[r2SCAN+rVV10//rev-vdW-DF2] the reaction MoCp(CO)2(NO)* → MoCp(CO)(NO)* + CO* on Mo(110) precovered with 1.1 (Cp) per nm², 1.75 nm² cell (remark: the same calculation in rev-vdW-DF2 missed its lab check on clean surfaces' barriers; it may split as it lands; the barrier may be too high, as the path starts above the reactants' lowest state): activation energy from the adsorbed reactant = 0.78 eV
[r2SCAN-D4//ωB97X-D3(BJ)] gas-phase dissociative electron attachment e⁻ + tmeda → (CH3)2NCHCH2N(CH3)2 + H⁻, parent molecule: tetramethylethylenediamine (remark: not checked against measurements): Eth (thermochemical, 0 K) = 2.88 eV